Calculated properties

tetragonal BiCa₄ClTe₂ [I4/mmm, tetragonal] was studied in LDA (VWN), where its calculated electronic band gap equals 1.06 eV. Within PET-OMat-S+D3(BJ) (machine-learned potential), trigonal ordered Mg₀.₂₅Cd₀.₂₅Zn₀.₅S [P3m1, trigonal] (remark: without LO-TO splitting) is found to have a highest-frequency Γ mode without LO–TO splitting of 387 cm⁻¹. Within HSE06+D3(BJ), triclinic Al₂Ge₄O₁₁ [P-1, triclinic] (remark: without LO-TO splitting) is found to have a highest-frequency Γ mode without LO–TO splitting of 1069 cm⁻¹. MgLaNiSi2 [I-4m2] was studied in r²SCAN, where its volume equals 18.4 Å³ per atom. rhombohedral ordered Sc₀.₆Al₀.₄N [R-3m, rhombohedral] ((0001) in-plane biaxial strain of +3%) was studied in r2SCAN-L, where its elastic strain energy equals 28.20 meV per atom and its mean biaxial stress (tension positive) equals 14.79 GPa. Within PBEsol, hexagonal KSbSr [P6₃/mmc, hexagonal] is found to have a bulk modulus of 27 GPa. cubic AgCaCdIn [F-43m, cubic] was studied in r²SCAN, where its volume equals 22.5 Å³ per atom. cubic Cl₃Mg₃P [Pm-3m, cubic] was studied in PBEsol, where its G_Hill equals 37.35 GPa, its Young's modulus (Voigt–Reuss–Hill average) equals 91.70 GPa, its C11 equals 112.1 GPa, its C12 equals 28.15 GPa and its C44 equals 34.54 GPa.